crystal  system  method  remark  result
Si(110), with one H on each top Si atom  etch step (*Si)(*SiH)2Si• + CH3F(g) → (*Si)(*SiH)2SiF + CH3(g) (the dangling bond taking F from CH3F), 1.25 nm² cell  transition-state theory on HSE06-D3(BJ)//r2SCAN+rVV10 with a CCSD(T) cluster correction  this method missed its lab check on barriers; semilocal DFT tends to lower or remove radicals' barriers  log10 of the rate of crossing the barrier in s⁻¹ (from the gas at 1 Torr, per free site, 25 °C) -12.6; log10 of the rate of crossing the barrier in s⁻¹ (from the gas at 1 Torr, per free site, 250 °C) -5.4; log10 of the rate of crossing the barrier in s⁻¹ (from the gas at 1 Torr, per free site, 600 °C) -1.3; log10 of the rate constant of crossing the barrier in s⁻¹ (from the adsorbed state, 25 °C) -5.2
NH2/NH-terminated β-Si3N4(0001) (6.0 NH2 nm⁻², 6.0 NH nm⁻²)  reaction N-SiH2(NEt2)* + NH2 → N-SiH2(NH2)* + NEt2 (ligand's substitution by a radical; following N-H* + SiH2(NEt2)2 → N-SiH2(NEt2)* + HNEt2; the grafted Si is bonded to one NH of the surface), 1.50 nm² cell  transition-state theory on rev-vdW-DF2//r2SCAN+rVV10  not checked against measurements  log10 of the rate of crossing the barrier in s⁻¹ (from the gas at 1 Torr, per free site, 100 °C) 2.8; log10 of the rate of crossing the barrier in s⁻¹ (from the gas at 1 Torr, per free site, 200 °C) 2.6; log10 of the rate of crossing the barrier in s⁻¹ (from the gas at 1 Torr, per free site, 300 °C) 2.5; log10 of the rate of crossing the barrier in s⁻¹ (from the gas at 1 Torr, per free site, 400 °C) 2.5; log10 of the rate constant of crossing the barrier in s⁻¹ (from the start of the path, 100 °C) 8.9; log10 of the rate constant of crossing the barrier in s⁻¹ (from the start of the path, 200 °C) 9.3
single-silanol-terminated (101) surface of α-cristobalite SiO2 with a hydroxyl density of 4.9 nm⁻²  etch step (*O)3SiF + H2O(g) → (*O)2SiF(OH) + *OH (H2O breaking the Si-O back bond; biaxially strained by -2%), 1.57 nm² cell  transition-state theory on HSE06-D3(BJ)//r2SCAN+rVV10 with a ωB97M-V cluster correction  r2SCAN+rVV10 missed its lab check on barriers; a higher saddle may lie on the way  log10 of the rate of crossing the barrier in s⁻¹ (from the gas at 1 Torr, per free site, 25 °C) -18.7; log10 of the rate of crossing the barrier in s⁻¹ (from the gas at 1 Torr, per free site, 250 °C) -9.9; log10 of the rate of crossing the barrier in s⁻¹ (from the gas at 1 Torr, per free site, 600 °C) -5.1; log10 of the rate constant of crossing the barrier in s⁻¹ (from the adsorbed state, 25 °C) -18.5; log10 of the rate constant of crossing the barrier in s⁻¹ (from the adsorbed state, 250 °C) -5.5; log10 of the rate constant of crossing the barrier in s⁻¹ (from the adsorbed state, 600 °C) 1.3
fluorinated (111) surface of cubic bixbyite In2O3, 3.4 F atoms/nm²  ligand transfer F* + SiCl3(CH3) → Cl* + SiFCl2(CH3), which hands Cl to a top In atom (originally bonded to 3 O and 3 F), 1.78 nm² cell  transition-state theory on ωB97M-V//r2SCAN+rVV10  r2SCAN+rVV10 missed its lab check on barriers  log10 of the rate of crossing the barrier in s⁻¹ (from the gas at 1 Torr, per free site, 150 °C) -3.6; log10 of the rate of crossing the barrier in s⁻¹ (from the gas at 1 Torr, per free site, 250 °C) -2.9; log10 of the rate of crossing the barrier in s⁻¹ (from the gas at 1 Torr, per free site, 350 °C) -2.3
Si0.5Ge0.5(100)-(2×1), with one F on each dimer atom  etch step (*Ge)(*Si)(*SiF)GeF + HF(g) → (*Ge)(*Si)GeF2 + *SiHF (HF breaking the Ge-Si dimer bond), at the Ge that starts bonded to F at 1.75, Si at 2.40, Si at 2.47 and Ge at 2.44 Å, whose 2.47 Å bond breaks, 1.22 nm² cell  transition-state theory on r2SCAN+rVV10  this method missed its lab check on barriers; one random arrangement of the alloy  log10 of the rate of crossing the barrier in s⁻¹ (from the gas at 1 Torr, per free site, 25 °C) -15.1; log10 of the rate of crossing the barrier in s⁻¹ (from the gas at 1 Torr, per free site, 250 °C) -7.3; log10 of the rate of crossing the barrier in s⁻¹ (from the gas at 1 Torr, per free site, 600 °C) -3.0; log10 of the rate constant of crossing the barrier in s⁻¹ (from the adsorbed state, 25 °C) -14.6; log10 of the rate constant of crossing the barrier in s⁻¹ (from the adsorbed state, 250 °C) -2.8; log10 of the rate constant of crossing the barrier in s⁻¹ (from the adsorbed state, 600 °C) 3.5
Ge(111), with one H on each top Ge atom  etch step I2(g) → I (on its neighbour I) + I (on the site's own Ge), with the surface's Ge-I parted (the first reaction of I2 near the Ge-Ge back bond of (*Ge)GeI3; once the site has reacted with 2 HI), 1.25 nm² cell  transition-state theory on r2SCAN+rVV10  this method missed its lab check on barriers; another bond may react more easily  log10 of the rate of crossing the barrier in s⁻¹ (from the gas at 1 Torr, per free site, 25 °C) -2.4; log10 of the rate of crossing the barrier in s⁻¹ (from the gas at 1 Torr, per free site, 250 °C) -0.2; log10 of the rate of crossing the barrier in s⁻¹ (from the gas at 1 Torr, per free site, 600 °C) 1.1; log10 of the rate constant of crossing the barrier in s⁻¹ (from the adsorbed state, 25 °C) -2.3; log10 of the rate constant of crossing the barrier in s⁻¹ (from the adsorbed state, 250 °C) 4.3; log10 of the rate constant of crossing the barrier in s⁻¹ (from the adsorbed state, 600 °C) 7.8
α-Al2O3(0001), chlorinated, with terminal Cl and bridging OH coverages of 5.1 and 5.1 nm⁻²  reaction O-H* + WF6 → O-WF5* + HF (first ligand exchange), 1.37 nm² cell  transition-state theory on rev-vdW-DF2//r2SCAN+rVV10  r2SCAN+rVV10 missed its lab check on barriers; a higher saddle may lie on the way; a lower path may exist; other bonds change too  log10 of the rate of crossing the barrier in s⁻¹ (from the gas at 1 Torr, per free site, 100 °C) -33.3; log10 of the rate of crossing the barrier in s⁻¹ (from the gas at 1 Torr, per free site, 200 °C) -26.1; log10 of the rate of crossing the barrier in s⁻¹ (from the gas at 1 Torr, per free site, 300 °C) -21.4; log10 of the rate of crossing the barrier in s⁻¹ (from the gas at 1 Torr, per free site, 400 °C) -18.1
4H-SiC(0001) with 1 ML H (one per top Si)  reaction Si-H* + ZnEt2 → Si-ZnEt* + C2H6 (ligand exchange on a hydrogen-ended surface), 0.98 nm² cell  transition-state theory on r2SCAN+rVV10  not checked against measurements; on the hexagonally stacked one of this polytype's two terraces  log10 of the rate of crossing the barrier in s⁻¹ (from the gas at 1 Torr, per free site, 100 °C) -15.9; log10 of the rate of crossing the barrier in s⁻¹ (from the gas at 1 Torr, per free site, 200 °C) -12.2; log10 of the rate of crossing the barrier in s⁻¹ (from the gas at 1 Torr, per free site, 300 °C) -9.8; log10 of the rate of crossing the barrier in s⁻¹ (from the gas at 1 Torr, per free site, 400 °C) -8.1; log10 of the rate constant of crossing the barrier in s⁻¹ (from the adsorbed state, 100 °C) -8.9; log10 of the rate constant of crossing the barrier in s⁻¹ (from the adsorbed state, 200 °C) -4.3